When AlIn2As2Sb (Cm, no. 8) is calculated with PET-OMat-S (machine-learned potential), the modulus of rigidity (Hill average) is 25.65 GPa, the Hill Young's modulus EH is 65.30 GPa, the Poisson's ratio (Voigt–Reuss–Hill average) is 0.273 and the Vickers hardness predicted by an empirical model is 3.873 GPa.
When Ga5YLa4 (P4/mmm, no. 123) is calculated with SOGGA, the average DOS within approximately ±0.2 eV of the Fermi level is 0.583 states/eV per atom.
We ran DFT (PBEsol) on Li4RbK3Te4 (I4mm, no. 107) and found that its static dielectric constant ε0 is 8.6.
When Ir2Co3Y (P6/mmm, no. 191) is calculated with MACE-MPA-0 (machine-learned potential) (remark: doubtful: the cell and its end members may not have kept one structure), the mixing energy relative to YCo5 and YIr5 in the P6/mmm structure is -30.84 meV per atom.
When Y replacing W (Y(W)) in Al5W (P6322, no. 182) (on 1 of 8 sublattice sites) is calculated with hybrid DFT (HSE06) (remark: doubtful), the substitution energy is 1.41 eV.
When a neutral O vacancy (site 1 of 8) in HfNb2TiO8 (Pm) (24-atom cell) is calculated with HSEsol (remark: doubtful: the average over energy may be far from the value at the Fermi level itself, and can even change the other way), the average DOS within approximately ±0.4 eV of the Fermi level is 0.198 states/eV per atom.
When Pt replacing Zr (Pt(Zr)) in zirconia (Pca21, no. 29) (on 1 of 16 sublattice sites) is calculated with r²SCAN+D3(BJ), the substitution energy is 10.36 eV.
When a neutral La monovacancy (V(La)) in MgCu4Sn-type Ni4LaMg (24-atom simulation cell) is calculated with AM05, the average DOS within approximately ±0.4 eV of the Fermi level is 0.999 states/eV per atom.
When a neutral Sc monovacancy (V(Sc)) (site 2 of 2) in In3Sc4YN8 (P2/m, no. 10) (32-atom simulation cell) is calculated with hybrid DFT (HSE06) (remark: doubtful), the total spin magnetic moment of the cell is 3 Bohr magnetons.
We ran DFT-LDA on Ba4CaF10 (I4/m) and found that its theoretical Eg^dir is 6.441 eV.
We ran hybrid DFT (HSE06) on the (110) surface of TiMo2Al (F-43m) (6.6 Å film) (remark: doubtful: it includes the strain energy of another functional's geometry) and found that its surface energy per unit area is 2.38 J/m2.
When the (10-10) surface of In2Ag2MgSr (P-3m1, no. 164) (film thickness 12.3 Å) is calculated with WC, the theoretical electronic band gap is 0.00 eV.